Calculated properties

amorphous 2:1:1 indium-gallium-zinc oxide, Zn atom (neighbours O at 1.93, 1.93, 1.94 and 2.05 Å; H at 1.69 Å; nearest metal Zn at 2.74 Å; 1.69 Å from the defect) at interstitial H (charge 0; as H on metal; nearest metals Zn at 1.7 Å, In at 2.1 Å, Zn at 2.6 Å, In at 2.8 Å and In at 3.0 Å)
functional: LAK on r2SCAN geometries
remark: a learned potential made the glass; the structure isn't a minimum in HSE06; this form is never the stable one in HSE06
s-orbital spin population in the atom's PAW sphere: -0.010 electrons
p-orbital spin population in the atom's PAW sphere: -0.008 electrons
spin-up minus spin-down d occupation in the atom's PAW sphere: 0.112 electrons

amorphous Ga2O3 (a-Ga2O3), Ga atom (neighbours O at 1.87, 1.90, 1.97, 2.02 and 2.07 Å; nearest metal Ga at 2.96 Å; 4.14 Å from the defect) at an O vacancy (charge +1; the missing O was bonded to 3 Ga; nearest metals Ga at 1.7 Å, Ga at 2.0 Å, Ga at 2.3 Å, Ga at 3.1 Å and Ga at 3.2 Å)
functional: HSE06 on r2SCAN geometries
remark: a learned potential made the glass; this form is never the stable one in HSE06
s-orbital spin population in the atom's PAW sphere: 0.003 electrons
p-orbital spin population in the atom's PAW sphere: 0.002 electrons
spin-up minus spin-down d occupation in the atom's PAW sphere: 0.000 electrons